Simulation summary

Within PBEsol, CsKPbF6 (P312) is found to have a formation energy of -2.4 eV per atom.